First-principles data

| Compound | Space group | Case | Theory | Remark | Result |
|---|---|---|---|---|---|
| Ta-Ag compound Ta4Ag | I4/m, #87 | - | r²SCAN | - | density of states within about 0.2 eV of the Fermi level 0.783 states/eV per atom; shear modulus (Hill average) 57.30 GPa; Young's modulus (Hill average) 155.7 GPa; elastic constant C11 253.6 GPa; elastic constant C12 124.7 GPa; elastic constant C13 163.2 GPa |
| Ba2CuFeO3S | P4/nmm | - | r²SCAN | - | density of states within about 0.4 eV of the Fermi level 0.143 states/eV per atom; spin polarisation near the Fermi level -42.81 %; largest spin moment on one atom 3.915 μB |
| BaCuO2 | Cmmm | +1.6% uniaxial strain along [010], other dimensions held | r2SCAN+rVV10 | - | energy relative to the unstrained cell 3.097 meV/atom; uniaxial stress, positive in tension 4.063 GPa |
| AlB5N6 | P3m1, #156 | -1.2% biaxial strain parallel to (10-10) | GFN1-xTB (tight binding) | - | energy relative to the unstrained cell 4.734 meV/atom; mean in-plane stress, positive in tension -9.556 GPa |
| Co-Pt compound CoPt7 | Fm-3m, #225 | ferromagnetic order | r²SCAN | - | volume 14.9 Å³/atom |
| calcium vanadium oxide Ca2VO4 | I4/mmm, #139 | - | r2SCAN+rVV10 | doubtful: it includes the strain energy of another functional's geometry | formation energy -3.14 eV/atom |
| Ba2Nb5O9 | P4/mmm | +2% biaxial strain in the (001) plane | r²SCAN | - | strain normal to the (001) plane -1.254 % |
| NbVO5 | P4/nmm | - | MS1 | - | formation energy -2.61 eV/atom |
| CdAgPS4 | I-4, #82 | - | HSE | - | volume 24.9 Å³/atom |
| lanthanum chromium nitride La3Cr2N6 | I4/mmm, #139 | NSP calculation | r2SCAN+rVV10 | - | density of states within about 0.4 eV of the Fermi level 0.662 states/eV per atom |
| ZrSi5C6 | P-4m2, #115 | - | DFT-LDA | - | calculated band gap 0.40 eV |
| Hg7MgS5Se3 | P3m1, #156 | - | SevenNet-0 (machine-learned potential) | - | formation energy -0.29 eV/atom |
| strontium lead molybdenum oxide SrPbMo2O8 | I-4, #82 | +0.8% axial strain in the [001] direction | RS-DDH | - | calculated smallest direct gap 5.336 eV |
| Rb3Nb2S11 | C2/c | - | GGA-PBEsol | - | elastic Debye temperature 160.7 K |
| PSF3 | Pmn2_1, #31 | - | HSE06+D3 | - | calculated smallest direct gap 6.128 eV; hole mass (harmonic mean over directions) 2.210 m_e |
| FeHgO | C2/m | spins ferromagnetic | HSE | - | calculated band gap 0.00 eV |